DFT results

compound	case	theory	remark	result
reactant complex of the gas-phase abstraction Rh(acac)3 + CH3 → Rh(CH3C(O)CHC(CH2)O)(acac)2 + CH4	doublet; acac: acetylacetonate	ωB97M-V//ωB97X-D3(BJ)	not checked against measurements	enthalpy relative to the separated reactants at 298 K -8.4 kJ/mol
an extra P atom in amorphous W64B20N16	relaxed from the largest voids, mean over sites	r²SCAN	a learned potential made the glass	electrons lost by P at the lowest-barrier hop's transition state (Bader analysis) -0.82 e; atomic volume of P from Bader analysis, saddle point of the easiest hop 15.2 Å3; P magnetic moment at the saddle point of the easiest hop 0 Bohr magnetons; nearest-neighbor distance of P at the saddle point of the lowest-barrier hop 2.16 Å